Computed values

| compound | space group | case | method | remark | defect formation energy [eV] |
|---|---|---|---|---|---|
| TlI | Fm-3m | neutral I vacancy, 32-atom cell, I-rich | PET-OMat-S (machine-learned potential) | - | 1.91 |
| alpha-SnO | P4/nmm | neutral V_Sn, in the oxygen-rich limit, using a cell of 32 atoms | DFT-PBEsol | doubtful: it includes the strain energy of another functional's geometry | -0.23 |